Calculated properties

Q: What does r2SCAN give for interstitial He in Zr3Al2N [P4132]?
A: The binding energy of one added He atom is -3.05 eV, the volume that one added He atom takes up is 7.1 Å³ and the change of the cell's net moment with one He atom added is -1.19 μB.

Q: What does r2SCAN give for PrSc₇Hf₈N₁₆ [C2/m, No. 12] (remark: 4f moments left out)?
A: The net magnetic moment is 0.0 μB/atom.

Q: What does r2SCAN+rVV10 give for Pb2Ac2O7 [Imma]?
A: The formation energy is -2.3 eV/atom.

Task: estimate the r2SCAN result for Sc₅As₂Se [P4/nmm, No. 129] (remark: the magnetic order is undecided).
Answer: net magnetic moment 0.1 μB/atom

Task: estimate the r2SCAN result for Nb12N13 [P63/m] (remark: the magnetic order is undecided).
Answer: net magnetic moment 0.0 μB/atom

Task: estimate the derived from HSE06, and from the study of a defect (r2SCAN+rVV10, against HSE06's band edges) result for a Ga-on-Ge substitution (Ga_Ge) in AgAlGe₂S₄ [P2₁/c, No. 14].
Answer: distance of the dopant's acceptor level from the nearer band edge 1.25 eV

Task: estimate the r2SCAN+rVV10 result for VSbO₅ [P2₁/c, No. 14].
Answer: net magnetic moment 0.0 μB/atom

Task: estimate the r2SCAN result for the (21̄0) facet of Na₂₃AuSi₁₂O₃₆ [P1, No. 1].
Answer: surface energy 0.5 J/m2

Task: estimate the HSE06 result for HfV₆O₁₇ [C2, No. 5].
Answer: volume 16 Å³/atom

Q: What does r2SCAN+rVV10 give for Tl₂Ag₂TiTe₄ [P4₂/mcm, No. 132]?
A: The net magnetic moment is 0.0 μB/atom.

Task: estimate the r2SCAN result for the (100) surface of Ba6ZrO8 [Fm-3m].
Answer: surface energy 0.5 J/m2

Task: estimate the r2SCAN+U result for Bi₄V₂W₂O₁₇ [P1, No. 1].
Answer: net magnetic moment 0.0 μB/atom

Task: estimate the HSE06 result for MgZr₂O₅ [Cmcm, No. 63].
Answer: computed band gap 6.1 eV

Q: What does r2SCAN give for the (110) surface of PtCd4 [Im-3m] (remark: on (110), nearest to Pt)?
A: The barrier to splitting gaseous H2 in r2SCAN is 0.11 eV and the transition-state energy for splitting H2 in r2SCAN is 0.11 eV.

Task: estimate the r2SCAN+rVV10 result for Cs₂Ba₄Ag₂Au₂₁ [C2/m, No. 12].
Answer: formation energy -0.4 eV/atom

Q: What does an optimally tuned hybrid with spin-orbit coupling give for In2P2Se3S5 [P21]?
A: The computed band gap is 3.4 eV.

Q: What does r2SCAN+rVV10 give for Hg₃Sb₄Te₄F₂₈ [P1̄, No. 2]?
A: The net magnetic moment is 0.0 μB/atom.

Task: estimate the HSE06 result for BaIn₂Se₂ [R3̄m, No. 166].
Answer: computed band gap 1.1 eV

Task: estimate the r2SCAN result for V₄Ni₁₂Cu₃Zn [P4mm, No. 99].
Answer: volume 11 Å³/atom

Q: What does PBEsol give for NaTi3Ru2IrAlBi [I-4m2]?
A: The bulk modulus is 83 GPa.

Q: What does r2SCAN give for BaIrGe₃ [P4/nmm, No. 129]?
A: The bulk modulus is 82 GPa.

Task: estimate the r2SCAN result for Heusler Co2NbAl [Fm-3m].
Answer: bulk modulus 201 GPa

Task: estimate the r2SCAN+rVV10 result for NaLiSnWN4 [I-4].
Answer: net magnetic moment 0.0 μB/atom

Q: What does r2SCAN give for NaBa3TaO6 [R-3c]?
A: The net magnetic moment is 0.0 μB/atom.